DFT results

Compound & Space group & Case & Functional & Result & expt. \\
\hline
Pb$_{2}$Zn$_{2}$S$_{3}$Se & P3m1 & - & HSE & formation energy from the elements -0.6 eV per atom & - \\
TaCo$_{2}$Al & Fm$\bar{3}$m & -0.75% isotropic strain within the (001) plane & TASK & net magnetic moment μ 0.5 μ_B/atom & unstrained TaCo2Al (L2_1, Fm-3m): saturation moment per atom = 0.375 μB \\